{"compound": "first intermediate in the aqueous cleavage of the Ga-N bond of Ga(OH)2(H2O)-NHGa(OH)2(H2O) (a cluster model of GaN) by oxalic acid", "system": "3 further explicit waters, etchant at 1 mol/L, a path on which the metal first binds the new group; at this point: with the bond whole and a new group other than water on the metal", "method": "ωB97M-V/SMD//B3LYP-D4", "Wiberg bond index (WBI) for the Ga-N bond to the departing group": 0.52, "IAO charge on the central Ga atom [e]": 1.34, "IAO partial charge of the leaving nitrogen atom [e]": -0.95}
{"compound": "the transition state in the aqueous cleavage of the Ga-N bond of [Ga(OH)3-NH2]⁻ (a cluster model of GaN in an alkali) by OH⁻", "system": "3 further explicit waters, etchant at 1 mol/L, hydrolysis; at this point: Ga-N breaks", "method": "ωB97M-V/SMD//B3LYP-D4", "remark": "continuum solvation is poor at so high a charge", "Wiberg bond index (WBI) for the Ga-N bond to the departing group": 0.19, "IAO charge on the central Ga atom [e]": 1.26, "IAO partial charge of the leaving nitrogen atom [e]": -0.81}
{"compound": "intermediate in the aqueous cleavage of the Ga-N bond of [Ga(OH)3-NH2]⁻ (a cluster model of GaN in an alkali) by H3PO4", "system": "3 further explicit waters, etchant at 1 mol/L, a path on which the metal first binds the new group; at this point: with the bond whole and a new group other than water on the metal", "method": "ωB97M-V/SMD//B3LYP-D4", "Wiberg bond index (WBI) for the Ga-N bond to the departing group": 0.49, "IAO charge on the central Ga atom [e]": 1.36, "IAO partial charge of the leaving nitrogen atom [e]": -0.79}
{"compound": "the intermediate in the aqueous cleavage of the Ga-N bond of Ga(OH)2(H2O)-NHGa(OH)2(H2O) (a cluster model of GaN) by HO2⁻ (keeping its O-O bond)", "system": "3 further explicit waters, etchant at 1 mol/L, a path on which the metal first binds the new group; at this point: with the bond whole and a new group other than water on the metal", "method": "ωB97M-V/SMD//B3LYP-D4", "Wiberg bond index (WBI) for the Ga-N bond to the departing group": 0.55, "IAO charge on the central Ga atom [e]": 1.34, "IAO partial charge of the leaving nitrogen atom [e]": -0.95}
{"compound": "first intermediate in the aqueous cleavage of the Ga-N bond of Ga(OH)2(H2O)-NHGa(OH)2(H2O) (a cluster model of GaN) by two HF", "system": "3 further explicit waters, etchant at 1 mol/L, its parts already together, a path on which the metal first binds the new group; at this point: with the bond whole and a new group other than water on the metal", "method": "ωB97M-V/SMD//B3LYP-D4", "Wiberg bond index (WBI) for the Ga-N bond to the departing group": 0.55, "IAO charge on the central Ga atom [e]": 1.43, "IAO partial charge of the leaving nitrogen atom [e]": -0.96, "Wiberg bond index of the newly formed Ga–F bond": 0.59}
{"compound": "first transition state of Ga-N bond breaking in the aqueous etching of GaN by H3PO4 (modeled with the GaCl2(H2O)-NH2 cluster)", "system": "3 further explicit waters, etchant at 1 mol/L, a path on which the metal first binds the new group; at this point: Ga-O forms", "method": "ωB97M-V/SMD//B3LYP-D4", "Wiberg bond index (WBI) for the Ga-N bond to the departing group": 0.50, "IAO charge on the central Ga atom [e]": 1.05, "IAO partial charge of the leaving nitrogen atom [e]": -0.78, "forming-bond Ga–O Wiberg index": 0.15}
{"compound": "first transition state in the aqueous cleavage of the Ga-N bond of Ga(OH)2(H2O)-NHGa(OH)2(H2O) (a cluster model of GaN) by HF2⁻ with NH4⁺", "system": "3 further explicit waters, etchant at 1 mol/L, its parts already together, a path on which the metal first binds the new group; at this point: Ga-F forms", "method": "ωB97M-V/SMD//B3LYP-D4", "Wiberg bond index (WBI) for the Ga-N bond to the departing group": 0.54, "IAO charge on the central Ga atom [e]": 1.35, "IAO partial charge of the leaving nitrogen atom [e]": -0.95, "forming-bond Ga–F Wiberg index": 0.17}